HfFeCoIn (space group F-43m) / PET-OMat-S (machine-learned potential) / lowest optical phonon at the zone centre (negative if imaginary): 163.2 cm⁻¹
CS2 (space group P42/mnm), 1 GPa / rVV10 / lowest optical phonon at the zone centre (negative if imaginary): 70.09 cm⁻¹
PaRu2In (space group Fm-3m), -1.6% biaxial strain in the (001) plane / PET-MAD-S 1.6 (machine-learned potential) / lowest optical phonon at the zone centre (negative if imaginary): 98.89 cm⁻¹
Sr2FeNbO6 (space group C2/m) / DFT-PBEsol (remark: not the ground state) / lowest optical phonon at the zone centre (negative if imaginary): 36.50 cm⁻¹
MgTlAlTe4 (space group I-4) / DFT (LDA) / lowest optical phonon at the zone centre (negative if imaginary): 45.27 cm⁻¹
YbScRh2Te2 (space group P-4m2) / PET-OMat-S (machine-learned potential) / lowest optical phonon at the zone centre (negative if imaginary): 105.8 cm⁻¹
ZrPd3Ge4 (space group Pm) / MACE-MPA-0 (machine-learned potential) (remark: doubtful: it relaxed to a cell whose proportions differ from the given one's by over 8%) / lowest optical phonon at the zone centre (negative if imaginary): 65.28 cm⁻¹
AuRhS2 (space group P2/c) / DFT-r2SCAN / lowest optical phonon at the zone centre (negative if imaginary): 56.85 cm⁻¹
Co4Mo3 (space group I4/mmm) / MACE-MPA-0 (machine-learned potential) / lowest optical phonon at the zone centre (negative if imaginary): 66.22 cm⁻¹
Ti5Ni4Pt (space group P4/mmm) / DFT-PBEsol / lowest optical phonon at the zone centre (negative if imaginary): 48.33 cm⁻¹
Ni3AgCuAl3 (space group Pmm2) / SevenNet-0 (machine-learned potential) / lowest optical phonon at the zone centre (negative if imaginary): 68.94 cm⁻¹
TaW5Mo (space group Fmm2) / DFT-PBEsol / lowest optical phonon at the zone centre (negative if imaginary): 54.23 cm⁻¹